According to r2SCAN+rVV10, monoclinic Ba2SrCaSe4 (space group P2/m, #10) has a stiffness matrix element C44 of 36.0 GPa, a stiffness matrix element C55 of 36.2 GPa, a stiffness matrix element C66 of 26.8 GPa, a stiffness matrix element C15 of -11.2 GPa, a stiffness matrix element C25 of 11.1 GPa and a stiffness matrix element C35 of 0.1 GPa. At the DFT (r2SCAN) level, NbVSb4 (space group Cm) shows a stiffness matrix element C46 of 7.5 GPa. According to DFT (r2SCAN), trigonal Ti2Pd3In (space group P-3m1, #164) has a bulk modulus B_0 of 152 GPa. According to DFT (r2SCAN), orthorhombic Ba2CmO4 (space group Pbam, #55) has a separation of the two highest valence bands in the VBM spin channel of 0.00 eV. According to r2SCAN+rVV10, triclinic C32H36N2O4S2 (space group P-1, #2) has a per-atom electron population of the occupied C(2p) states of 2.8, a C 2p-band center vs. VBM (occupied states) of -5.11 eV, a per-atom electron population of the occupied H(1s) states of 0.7, a H 1s-band center vs. VBM (occupied states) of -5.38 eV, a per-atom electron population of the occupied O(2p) states of 4.4 and an O 2p-band center vs. VBM (occupied states) of -4.22 eV. According to hybrid DFT (HSE06), triclinic C6H8CaN2O8S2 (space group P-1, #2) has a theoretical band gap E_g of 3.5 eV. At the DFT (r2SCAN) level, tetragonal NaAgBi2S4 (space group I-4m2, #119) shows an electron band mass of 0.21 m_0. At the DFT (r2SCAN) level, monoclinic Ba2GaAl2 (space group C2/m, #12) (remark: metallic, and in good metals electrons carry most of the heat) shows a B/G of 1.45, a speed of longitudinal sound waves of 3.81 km/s, a transverse sound velocity of 2.28 km/s, an average acoustic velocity of 2.53 km/s, a T_D of 235 K and a minimal lattice thermal conductivity (k_min) of 0.46 W/mK. At the DFT (r2SCAN) level, hexagonal CaPd6Sn (space group P-6m2, #187) shows a DOS at the Fermi level of 0.26 per eV per atom. According to DFT (r2SCAN), cubic Zr3PS3 (space group I4132, #214) has a closest Zr–P contact distance of 2.55 Å and a closest Zr–S contact distance of 2.62 Å. According to r2SCAN+rVV10 shifted to the HSE06 gap, (Cl2)(AsF6) (space group C2/m) has an index of refraction at 589 nm for light polarized 24° from the c-axis of 1.58, a n (λ = 589 nm, E at 11° to a) of 2.42 and a refractive index for 589 nm light polarised parallel to the b-axis of 2.80. According to r2SCAN+U, trigonal LiMnScCl6 (space group P-31c, #163) has a Weiss constant θ of -4.5 K. At the DFT (r2SCAN) level, orthorhombic Ca3Pd2Pt (space group Cmmm, #65) shows an optical reflectivity R at 450 nm of 50 %, an optical reflectivity R at 550 nm of 68 %, an optical reflectivity R at 633 nm of 73 % and an optical reflectivity R at 650 nm of 73 %. According to hybrid DFT (HSE06), Ca7NbSi4O17F (space group Pc) has a theoretical minimum direct energy gap of 5.59 eV and a theoretical band-gap energy (incl. SOC) of 5.57 eV. According to r2SCAN+U, cubic Ac2Pu2O7 (space group Fd-3m, #227) has a fully spin-polarised energy range at the top of the valence band of 1.51 eV and an energy of the other spin channel's band edge above the conduction band minimum of 1.16 eV. According to DFT (r2SCAN), trigonal Am2O2S (space group P-3m1, #164) has a Fermi-level density of states g(E_F) in the presence of SOC of 0.88 per eV per atom. At the DFT (r2SCAN) level, orthorhombic Ca2PtSi3 (space group Fmmm, #69) shows an absorptive part of the interband relative permittivity at 3 eV of 11 and an absorptive part of the interband relative permittivity at 5 eV of 5.9. According to DFT (r2SCAN), tetragonal ScAu5Zn4 (space group P4/mmm, #123) has a stiffness matrix element C11 of 144 GPa, a stiffness matrix element C12 of 121 GPa, a stiffness matrix element C13 of 119 GPa, a stiffness matrix element C33 of 160 GPa, a stiffness matrix element C44 of 50.5 GPa and a stiffness matrix element C66 of 55.3 GPa. According to hybrid DFT (HSE06), C16H20Co3N14O12 (space group P-1) has a theoretical band gap E_g of 2.7 eV. At the DFT (r2SCAN) level, hexagonal LaTiB4 (space group P6/mmm, #191) shows a Drude plasma energy ħΩ_p of 4.99 eV, a root mean square (RMS) electron velocity on the Fermi surface of 5.75 ×10⁵ m/s, a figure of merit ρ_0λ of 11.9 ×10⁻¹⁶ Ω m², a smallest intraband plasma frequency of 3.27 eV, an ω_p,max of 5.66 eV and a resistivity × MFP along the best axis of 9.46 ×10⁻¹⁶ Ω m². According to DFT (r2SCAN), orthorhombic La2WN3 (space group Immm, #71) has a Drude plasma energy ħΩ_p of 3.57 eV, a root mean square (RMS) electron velocity on the Fermi surface of 4.53 ×10⁵ m/s, a figure of merit ρ_0λ of 19.6 ×10⁻¹⁶ Ω m², a smallest intraband plasma frequency of 2.17 eV, an ω_p,max of 4.41 eV and a resistivity × MFP along the best axis of 13.3 ×10⁻¹⁶ Ω m². According to DFT (r2SCAN), RaGa2As2O7 (space group R32) has a formation energy per atom of -2.0 eV per atom. At the DFT (r2SCAN) level, Y2CuSn2 (space group C2/m) (remark: metallic, and in good metals electrons carry most of the heat) shows a B/G of 1.82, a speed of longitudinal sound waves of 4.48 km/s, a transverse sound velocity of 2.52 km/s, an average acoustic velocity of 2.80 km/s, a T_D of 290 K and a minimal lattice thermal conductivity (k_min) of 0.64 W/mK. At the r2SCAN+rVV10 level, K2Ce2SnSe6 (space group C2/m) shows an average Bader volume of K of 22.4 Å^3, an average Bader volume of Ce of 19.8 Å^3, an average Bader volume of Sn of 23.5 Å^3 and an average Bader volume of Se of 39.6 Å^3.